At the r2SCAN level, AlTi3N2 [P63/mmc] shows a shear modulus of 137 GPa and a Young's modulus of 332 GPa.
At the r2SCAN level, Ag2GaAlO4 [P2/c] shows a shear modulus of 56 GPa and a Young's modulus of 150 GPa.
At the r2SCAN level, Ba2CdO3 [C2/c] shows a shear modulus of 28 GPa and a Young's modulus of 74 GPa.
According to r2SCAN, Ba3Fe3N5 [P-1] has a shear modulus of 34 GPa and a Young's modulus of 88 GPa.
According to r2SCAN, ScTaC [Pmmn] has a shear modulus of 86 GPa and a Young's modulus of 213 GPa.
At the r2SCAN level, Zr6ZnTe2 [P-62m] shows a shear modulus of 55 GPa and a Young's modulus of 143 GPa.
According to r2SCAN, Ti4MoC4 [I4/m] has a shear modulus of 154 GPa and a Young's modulus of 379 GPa.
According to r2SCAN, CuC32N8F16 [P-1] has a shear modulus of 3 GPa and a Young's modulus of 8 GPa.
According to r2SCAN, Ni2Ge3O8 [C2/m] has a shear modulus of 80 GPa and a Young's modulus of 207 GPa.
At the r2SCAN level, Cu3InO6 [C2/m] shows a shear modulus of 44 GPa and a Young's modulus of 113 GPa.
At the r2SCAN level, Mg6Ag3Cd [P21/m] shows a shear modulus of 27 GPa and a Young's modulus of 70 GPa.
At the r²SCAN+D4 level, Bi8Te3 [R-3m] shows a shear modulus of 18 GPa and a Young's modulus of 45 GPa.
According to r2SCAN, Nd2SbO2 [I4/mmm] has a shear modulus of 34 GPa and a Young's modulus of 88 GPa.
According to r2SCAN, orthorhombic CoTe2 [Pnnm] has a shear modulus of 45 GPa and a Young's modulus of 113 GPa.
According to r2SCAN, Zr2TaFe8Al [R3m] has a shear modulus of 89 GPa and a Young's modulus of 222 GPa.
At the r²SCAN+rVV10 level, Ho6FeBi2 [P-62m] shows a shear modulus of 37 GPa and a Young's modulus of 93 GPa.